Simulation summary

CrRb4S4 in P-43m; optB88-vdW (remark: doubtful: it includes the strain energy of another functional's geometry); formation energy -1.27 eV/atom